transition-state theory on optB88-vdW//r2SCAN+rVV10 gives the reaction 2 CH3SO3* → C2H6SO3* + SO3* at a full inhibitor layer of methanesulfonic acid (bound by MeSO3H → CH3SO3* + ½ H2; 5.6 per nm²) on bare TiN(100) (1.78 nm² cell) (remark: r2SCAN+rVV10 missed its lab check on layers' densities and losses; faster ways of decomposing weren't searched; other bonds change too; the product can fall back, so it assumes a further step that takes 1 s; the products may lie far above their lowest places; with estimated vibrations) a log10(r$_{net}$ / s⁻¹) per site at 150 °C, competing reactions neglected of -21.9, a log10(r$_{net}$ / s⁻¹) per site at 250 °C, competing reactions neglected of -17.7, a log10(r$_{net}$ / s⁻¹) per site at 350 °C, competing reactions neglected of -14.8 and a log10(r$_{net}$ / s⁻¹) per site at 450 °C, competing reactions neglected of -12.7. transition-state theory on r2SCAN+rVV10 predicts that the reaction Hf(NMe2)4 → Hf(NMe2)3* + NMe2* (Hf(NMe2)4 = tetrakis(dimethylamido)hafnium) at a full inhibitor layer of imidazole (bound by imidazole → C3H3N2* + ½ H2; 6.1 per nm²), less one molecule per cell, on bare W(110) (1.48 nm² cell, gas at 10 Pa) (remark: not checked against measurements; the inhibitors move aside, over an unknown barrier; the product can fall back, so it assumes a further step that takes 1 s; with estimated vibrations) has a log10(r$_{net}$ / s⁻¹) per site at 150 °C, competing reactions neglected of -28.8, a log10(r$_{net}$ / s⁻¹) per site at 250 °C, competing reactions neglected of -27.1 and a log10(r$_{net}$ / s⁻¹) per site at 350 °C, competing reactions neglected of -25.9. transition-state theory on optB88-vdW//r2SCAN+rVV10 predicts that the reaction [C8H17S]* + RuO4 → [C8H17S]ORuO3* at a full inhibitor layer of 1-octanethiol (bound by OctSH → C8H17S* + ½ H2; 6.1 per nm²) on bare Cu(111) surface (1.48 nm² slab cell, gas phase at 10 Pa) (remark: not checked against measurements; from a constrained structure, not a true saddle; the top may be a constrained point on the way into the layer; with estimated vibrations) has a log10(r$_{net}$ / s⁻¹) per site at 150 °C, competing reactions neglected of -20.1, a log10(r$_{net}$ / s⁻¹) per site at 250 °C, competing reactions neglected of -16.2 and a log10(r$_{net}$ / s⁻¹) per site at 350 °C, competing reactions neglected of -13.4. transition-state theory on optB88-vdW//r2SCAN+rVV10 gives the reaction O-H* + Hf(NO3)4 → O-Hf(NO3)3* + HNO3 at a full inhibitor layer of bis(dimethylamino)dimethylsilane (bound by SiMe2(NMe2)2 + H* → SiC4H12N* + C2H7N; 1.7 per nm²), less one molecule per cell, on amorphous HfO$_2$ with 6.7 OH per 100 Å² of surface (1.19 nm² slab cell, gas phase at 10 Pa) (remark: not checked against measurements; from a constrained structure, not a true saddle; one patch of a glass that a learned potential made; other bonds change too; with estimated vibrations) a log10(r$_{net}$ / s⁻¹) per site at 150 °C, competing reactions neglected of 4.1 and a log10(r$_{net}$ / s⁻¹) per site at 250 °C, competing reactions neglected of 4.0. transition-state theory on HSE06-D3(BJ)//r2SCAN+rVV10 predicts that the reaction Cl* + Hf(MeCp)2Me(OMe) → OMe* + Hf(MeCp)2MeCl (Hf(MeCp)2Me(OMe) = methoxo(methyl)bis(methylcyclopentadienyl)hafnium) on alpha-cristobalite SiO$_2$(101) with a surface Cl concentration of 4.9 atoms nm⁻² (1.63 nm² slab cell, gas phase at 10 Pa) (remark: r2SCAN+rVV10 missed its lab check on sticking probabilities; a higher saddle may lie on the way; an unconfirmed saddle; from a constrained structure, not a true saddle) has a log10(r$_{net}$ / s⁻¹) per site at 150 °C, competing reactions neglected of -7.7, a log10(r$_{net}$ / s⁻¹) per site at 250 °C, competing reactions neglected of -7.0, a log10(r$_{net}$ / s⁻¹) per site at 350 °C, competing reactions neglected of -6.6 and a log10(r$_{net}$ / s⁻¹) per site at 450 °C, competing reactions neglected of -6.2.